Simulation summary

We ran PBE0-D3(BJ) on the gas-phase reaction SiF3(Me-amd) → SiF2(Me-amd) + F (Me-amd: N,N'-dimethylacetamidinato) and found that its interatomic distance from silicon to the fluorine atom of the leaving ligand in the reactant is 1.618 Å, its total bond order to the leaving ligand (Wiberg-Mayer analysis) is 0.60, its reciprocal of the compliance constant of the bond that breaks is 447 N/m, its Bader fragment charge of the leaving ligand before dissociation is -0.86 e and its electronic dissociation energy to unrelaxed fragments is 684 kJ mol⁻¹. When the EI fragmentation W(CO)4(PF3) + e⁻ → [CO]⁺ + W(CO)3(PF3) + 2e⁻ (gas phase) is calculated with PBE0-D3(BJ)//ωB97X-D3(BJ) (remark: not checked against measurements), the reaction threshold energy from thermochemistry at 0 K is 16.07 eV. We ran ωB97M-V//ωB97X-D3(BJ) on the gas-phase dissociation IrCp(CO)(CNMe)⁻ → Ir(CO)(CNMe)⁻ + Cp (CNMe: methyl isocyanide) (remark: not checked against measurements; far from the other functionals; the ion is at best metastable; a dipole-bound anion wouldn't show in this basis) and found that its dissociation energy (T = 0 K) is 2.53 eV. We ran HSE06 ΔSCF on r2SCAN geometries on an O atom (neighbours Ga at 1.82 Å (which has 4 O), Zn at 1.91 Å (4 O), Ga at 1.92 Å (4 O); 2.49 Å from the defect) at interstitial H (charge -1; as H on metal; nearest metals Zn at 1.7 Å, Ga at 1.8 Å, Ga at 3.0 Å, Zn at 3.3 Å and Ga at 3.3 Å) in InGaZnO4 quenched into the amorphous state at 3 K ps⁻¹ (remark: not checked against measurements; a learned potential made the glass; usually not the lowest form at this charge; includes a lasting rearrangement of the glass; without the cell's charged background, about 0.2 eV higher per unit of positive charge) and found that its O 1s core-level binding energy shift relative to the O average in the defect-free film is -0.05 eV. When gaseous WMe3⁻ (triplet, anion of: trimethyltungsten) is calculated with ωB97M-V//ωB97X-D3(BJ) (remark: the singlet is spin-contaminated, so the true gap is probably about twice this; spin-contaminated), the singlet energy relative to the triplet (without ZPE) is 0.41 eV. We ran transition-state theory on rev-vdW-DF2//r2SCAN+rVV10 on the etch step *ReF3 + *F → ReF4(g) (the Re is an adatom, and takes F from the terrace) on Re(0001) whose terrace holds 3.8 F atoms per nm² (1.05 nm² supercell) (remark: not checked against measurements; a structure isn't fully relaxed; the path was followed in a higher electronic state; the products lie above the transition state) and found that its decadic logarithm of the reaction rate constant in s⁻¹ for an intermediate passing over the barrier at 25 °C is 2.2, its decadic logarithm of the reaction rate constant in s⁻¹ for an intermediate passing over the barrier at 250 °C is 6.9 and its decadic logarithm of the reaction rate constant in s⁻¹ for an intermediate passing over the barrier at 600 °C is 9.4. We ran rev-vdW-DF2 on the reaction Al(EtCp)Cl* → Al(EtCp)* + Cl* on Al/Ni-terminated NiAl(110) and found that its dTS(Al-Cl), breaking bond is 2.95 Å, its TS imaginary mode frequency with a frozen slab (absolute value) is 36 cm⁻¹, its net Bader charge of the adsorbate at the transition state is 0.04 e and its zero-point energy contribution to the forward activation barrier is 0.01 eV. We ran scalar-relativistic MP2 on an isolated pair of neutral Be and Zr atoms (lowest electronic state found, head-on collision, by centre-of-mass energy) (remark: not checked against measurements) and found that its closest-approach distance at 1000 eV is 0.3494 Å and its closest-approach distance at 3000 eV is 0.2059 Å.